First-principles data

[PBE0-D3(BJ)/SMD//B3LYP-D4 with 12 explicit outer waters] reaction [Cd(H2O)7]²⁺ + CH2N5⁻ ⇌ [Cd(CH2N5)(H2O)5]⁺ + 2 H2O in aqueous solution, ligand, in any protonation state: 5-aminotetrazolate (remark: the same calculation in ωB97M-V/SMD missed its lab check; the method's mean absolute error on like measurements is 2.2 log units): base-10 logarithm of the binding constant K at 25 °C = 7.0
[ωB97M-V/C-PCM//B3LYP-D4 with no outer waters] stepwise complex formation [BiCl4(H2O)2]⁻ + Cl⁻ ⇌ [BiCl5(H2O)]²⁻ + H2O in water (remark: the same calculation in ωB97M-V/SMD missed its lab check): base-10 logarithm of the binding constant K at 25 °C = 4.1
[ωB97M-V/SMD//B3LYP-D4 with no outer waters] aqueous complexation reaction [Co(H2O)6]³⁺ + C3H3N2⁻ = [Co(C3H3N2)(H2O)5]²⁺ + H2O, ligand, in any protonation state: imidazole (remark: this method missed its lab check; the method's mean absolute error on like measurements is 8.1 log units; a ligand is largely a radical, so the oxidation state is only formal): base-10 logarithm of the binding constant K at 25 °C = 37.5, standard Gibbs free energy of reaction at 25 °C = -214.1 kJ mol⁻¹
[ωB97M-V/C-PCM//B3LYP-D4 with no outer waters] [Fe(NH3)4(H2O)2]²⁺(aq) + NH3(aq) ⇌ [Fe(NH3)5(H2O)]²⁺(aq) + H2O (remark: the same calculation in ωB97M-V/SMD missed its lab check; a species may have a lower form): base-10 logarithm of the binding constant K at 25 °C = 1.5
[DLPNO-CCSD(T)/CBS//B3LYP-D4 plus ωB97M-V/SMD solvation with no outer waters] complexation reaction [BiCl3(H2O)3] + Cl⁻ ⇌ [BiCl4(H2O)2]⁻ + H2O in aqueous solution (remark: the same calculation in ωB97M-V/SMD missed its lab check; the method's mean absolute error on like measurements is 9.5 log units): base-10 logarithm of the binding constant K at 25 °C = 8.0
[r²SCAN-D4/SMD//B3LYP-D4 with no outer waters] the aqueous equilibrium [In(C3H4N2)(H2O)5]³⁺ + C3H4N2 ⇌ [In(C3H4N2)2(H2O)4]³⁺ + H2O, ligand, in any protonation state: pyrazole (remark: the same calculation in ωB97M-V/SMD missed its lab check; the method's mean absolute error on like measurements is 8.8 log units; a structure keeps a stray imaginary mode): base-10 logarithm of the binding constant K at 25 °C = 2.7
[PBE0-D3(BJ)/SMD//B3LYP-D4 with no outer waters] ligand-exchange equilibrium [Fe(H2O)6]³⁺ + S2O3²⁻ ⇄ [Fe(S2O3)(H2O)5]⁺ + H2O in aqueous medium, ligand, in any protonation state: thiosulfate (remark: the same calculation in ωB97M-V/SMD missed its lab check; the method's mean absolute error on like measurements is 8.8 log units): base-10 logarithm of the binding constant K at 25 °C = 22.7
[ωB97M-V/SMD//B3LYP-D4 with no outer waters] reaction [Fe(H2O)6]²⁺ + C5H7O2⁻ ⇌ [Fe(C5H7O2)(H2O)4]⁺ + 2 H2O in aqueous solution, ligand, in any protonation state: acetylacetonate (remark: this method missed its lab check; the method's mean absolute error on like measurements is 8.1 log units): base-10 logarithm of the binding constant K at 25 °C = 14.8, standard Gibbs free energy of reaction at 25 °C = -84.7 kJ mol⁻¹
[LC-ωPBE-D3(BJ)/SMD//B3LYP-D4 with no outer waters] reaction [Al(H2O)6]³⁺ + C3H2O4²⁻ ⇌ [Al(C3H2O4)(H2O)4]⁺ + 2 H2O in aqueous solution, ligand, in any protonation state: malonate (remark: the same calculation in ωB97M-V/SMD missed its lab check; the method's mean absolute error on like measurements is 8.8 log units): base-10 logarithm of the binding constant K at 25 °C = 25.9
[LC-ωPBE-D3(BJ)/SMD//B3LYP-D4 with no outer waters] aqueous-phase ligand substitution [FeF2(H2O)4] + F⁻ → [FeF3(H2O)2]⁻ + 2 H2O (remark: the same calculation in ωB97M-V/SMD missed its lab check; the method's mean absolute error on like measurements is 8.8 log units): base-10 logarithm of the binding constant K at 25 °C = 8.0
[ωB97M-V/SMD//B3LYP-D4 with 12 explicit outer waters] [Ru(H2O)6]3+ + C5H10NO2S- = [Ru(C5H10NO2S)(H2O)3]2+ + 3 H2O (aqueous), ligand, in any protonation state: L-methioninate (remark: this method missed its lab check; the method's mean absolute error on like measurements is 1.8 log units): base-10 logarithm of the binding constant K at 25 °C = 19.2, standard Gibbs free energy of reaction at 25 °C = -109.4 kJ mol⁻¹
[ωB97M-V/C-PCM//B3LYP-D4 with no outer waters] reaction [Fe(NO3)(H2O)5]²⁺ + NO3⁻ ⇌ [Fe(NO3)2(H2O)4]⁺ + H2O in aqueous solution, ligand, in any protonation state: nitrate (remark: the same calculation in ωB97M-V/SMD missed its lab check): base-10 logarithm of the binding constant K at 25 °C = 4.6
[r²SCAN-D4/SMD//B3LYP-D4 with no outer waters] [Ni(H2O)6]²⁺(aq) + NH2OH(aq) ⇌ [Ni(NH2OH)(H2O)5]²⁺(aq) + H2O, ligand, in any protonation state: hydroxylamine (remark: the same calculation in ωB97M-V/SMD missed its lab check; the method's mean absolute error on like measurements is 8.8 log units): base-10 logarithm of the binding constant K at 25 °C = 3.9
[ωB97M-V/C-PCM//B3LYP-D4 with no outer waters] reaction [Ru(NO3)(H2O)5]²⁺ + NO3⁻ ⇌ [Ru(NO3)2(H2O)4]⁺ + H2O in aqueous solution, ligand, in any protonation state: nitrate (remark: the same calculation in ωB97M-V/SMD missed its lab check): base-10 logarithm of the binding constant K at 25 °C = 9.3
[PBE0-D3(BJ)/SMD//B3LYP-D4 with no outer waters] reaction [Co(H2O)6]²⁺ + C2H4NO2⁻ ⇌ [Co(C2H4NO2)(H2O)4]⁺ + 2 H2O in aqueous solution, ligand, in any protonation state: glycinate (remark: the same calculation in ωB97M-V/SMD missed its lab check; the method's mean absolute error on like measurements is 8.8 log units): base-10 logarithm of the binding constant K at 25 °C = 13.8
[LC-ωPBE-D3(BJ)/SMD//B3LYP-D4 with no outer waters] [Ni(C2H3N3)(H2O)5]²⁺(aq) + C2H3N3(aq) ⇌ [Ni(C2H3N3)2(H2O)4]²⁺(aq) + H2O, ligand, in any protonation state: 1,2,4-triazole (remark: the same calculation in ωB97M-V/SMD missed its lab check; the method's mean absolute error on like measurements is 8.8 log units): base-10 logarithm of the binding constant K at 25 °C = 3.0
[PBE0-D3(BJ)/SMD//B3LYP-D4 with no outer waters] aqueous complexation reaction [Al(H2O)6]³⁺ + C6H5O⁻ = [Al(C6H5O)(H2O)5]²⁺ + H2O, ligand, in any protonation state: phenolate (remark: the same calculation in ωB97M-V/SMD missed its lab check; the method's mean absolute error on like measurements is 8.8 log units): base-10 logarithm of the binding constant K at 25 °C = 16.3
[PBE0-D3(BJ)/SMD//B3LYP-D4 with 12 explicit outer waters] [Ru(H2O)6]³⁺(aq) + C4H13N3(aq) ⇌ [Ru(C4H13N3)(H2O)3]³⁺(aq) + 3 H2O, ligand, in any protonation state: diethylenetriamine (remark: the same calculation in ωB97M-V/SMD missed its lab check; the method's mean absolute error on like measurements is 2.2 log units): base-10 logarithm of the binding constant K at 25 °C = 32.1
[ωB97M-V/SMD//B3LYP-D4 with no outer waters] binding of Cl⁻ to [Sr(H2O)9]²⁺ in water to give [SrCl(H2O)7]⁺ and 2 H2O (remark: this method missed its lab check; the method's mean absolute error on like measurements is 8.1 log units): base-10 logarithm of the binding constant K at 25 °C = 4.2, standard Gibbs free energy of reaction at 25 °C = -23.9 kJ mol⁻¹
[ωB97M-V/SMD//B3LYP-D4 with 12 explicit outer waters] aqueous complex-formation reaction Cu(H2O)4⁺ + C4H4NO2⁻ = Cu(C4H4NO2)(H2O)⁰ + 3 H2O, ligand, in any protonation state: succinimidate (remark: this method missed its lab check; the method's mean absolute error on like measurements is 1.8 log units; a structure keeps a stray imaginary mode): base-10 logarithm of the binding constant K at 25 °C = 8.2, standard Gibbs free energy of reaction at 25 °C = -47.0 kJ mol⁻¹
[ωB97M-V/SMD//B3LYP-D4 with 12 explicit outer waters] aqueous-phase ligand exchange equilibrium [Ga(C2H3N3)(H2O)5]³⁺ + C2H3N3 ⇄ [Ga(C2H3N3)2(H2O)4]³⁺ + H2O, ligand, in any protonation state: 1,2,4-triazole (remark: this method missed its lab check; the method's mean absolute error on like measurements is 1.8 log units; a structure keeps a stray imaginary mode): base-10 logarithm of the binding constant K at 25 °C = -2.4, standard Gibbs free energy of reaction at 25 °C = 13.8 kJ mol⁻¹
[r²SCAN-D4/SMD//B3LYP-D4 with 12 explicit outer waters] the aqueous equilibrium [Mn(H2O)6]²⁺ + HPO4²⁻ ⇌ [Mn(HPO4)(H2O)5] + H2O, ligand, in any protonation state: phosphate (remark: the same calculation in ωB97M-V/SMD missed its lab check; the method's mean absolute error on like measurements is 1.9 log units): base-10 logarithm of the binding constant K at 25 °C = 3.7
[ωB97M-V/SMD//B3LYP-D4 with no outer waters] the aqueous equilibrium [YF5(H2O)]²⁻ + F⁻ ⇌ [YF6]³⁻ + H2O (remark: this method missed its lab check; the method's mean absolute error on like measurements is 8.1 log units): base-10 logarithm of the binding constant K at 25 °C = 7.8, standard Gibbs free energy of reaction at 25 °C = -44.4 kJ mol⁻¹
[r²SCAN-D4/SMD//B3LYP-D4 with no outer waters] reaction [Fe(H2O)6]²⁺ + H3SiO4⁻ ⇌ [Fe(H3SiO4)(H2O)5]⁺ + H2O in aqueous solution, ligand, in any protonation state: silicate (remark: the same calculation in ωB97M-V/SMD missed its lab check; the method's mean absolute error on like measurements is 8.8 log units): base-10 logarithm of the binding constant K at 25 °C = 11.9
[ωB97M-V/SMD//B3LYP-D4 with no outer waters] reaction [Sn(H2O)5]²⁺ + C3H3N2⁻ ⇌ [Sn(C3H4N2)(OH)(H2O)]⁺ + 3 H2O in aqueous solution, ligand, in any protonation state: imidazole (remark: this method missed its lab check; the method's mean absolute error on like measurements is 8.1 log units): base-10 logarithm of the binding constant K at 25 °C = 23.0, standard Gibbs free energy of reaction at 25 °C = -131.0 kJ mol⁻¹
[ωB97M-V/SMD//B3LYP-D4 with no outer waters] aqueous equilibrium [Ru(SO4)(H2O)5]⁺ + SO4²⁻ ⇌ [Ru(SO4)2(H2O)4]⁻ + H2O, ligand, in any protonation state: sulfate (remark: this method missed its lab check; the method's mean absolute error on like measurements is 8.1 log units): base-10 logarithm of the binding constant K at 25 °C = 14.3, standard Gibbs free energy of reaction at 25 °C = -81.5 kJ mol⁻¹
[r²SCAN-D4/SMD//B3LYP-D4 with no outer waters] the aqueous equilibrium [Zn(H2O)6]²⁺ + C3H4N2 ⇌ [Zn(C3H4N2)(H2O)5]²⁺ + H2O, ligand, in any protonation state: imidazole (remark: the same calculation in ωB97M-V/SMD missed its lab check; the method's mean absolute error on like measurements is 8.8 log units): base-10 logarithm of the binding constant K at 25 °C = 2.6
[PBE0-D3(BJ)/SMD//B3LYP-D4 with no outer waters] complexation reaction [HfCl4(H2O)2] + Cl⁻ ⇌ [HfCl5(H2O)]⁻ + H2O in aqueous solution (remark: the same calculation in ωB97M-V/SMD missed its lab check; the method's mean absolute error on like measurements is 8.8 log units): base-10 logarithm of the binding constant K at 25 °C = 7.7
[PBE0-D3(BJ)/SMD//B3LYP-D4 with 12 explicit outer waters] aqueous equilibrium [AgI(H2O)] + I⁻ ⇌ [AgI2(H2O)]⁻ (remark: the same calculation in ωB97M-V/SMD missed its lab check; the method's mean absolute error on like measurements is 2.2 log units): base-10 logarithm of the binding constant K at 25 °C = 5.5
[ωB97M-V/SMD//B3LYP-D4 with 12 explicit outer waters] aqueous equilibrium [TiF6]²⁻ + F⁻ ⇌ [TiF7]³⁻ (remark: this method missed its lab check; the method's mean absolute error on like measurements is 1.8 log units; a species often fell apart among outer waters): base-10 logarithm of the binding constant K at 25 °C = -13.4, standard Gibbs free energy of reaction at 25 °C = 76.7 kJ mol⁻¹
[ωB97M-V/SMD//B3LYP-D4 with no outer waters] the aqueous equilibrium [Mn(H2O)6]²⁺ + C6H5O7³⁻ ⇌ [Mn(C6H5O7)(H2O)4]⁻ + 2 H2O, ligand, in any protonation state: citrate (remark: this method missed its lab check; the method's mean absolute error on like measurements is 8.1 log units): base-10 logarithm of the binding constant K at 25 °C = 14.7, standard Gibbs free energy of reaction at 25 °C = -83.9 kJ mol⁻¹
[ωB97M-V/C-PCM//B3LYP-D4 with no outer waters] aqueous complexation reaction [Fe(H2O)6]³⁺ + C6H5O⁻ = [Fe(C6H5O)(H2O)5]²⁺ + H2O, ligand, in any protonation state: phenolate (remark: the same calculation in ωB97M-V/SMD missed its lab check; a ligand is largely a radical, so the oxidation state is only formal): base-10 logarithm of the binding constant K at 25 °C = 33.1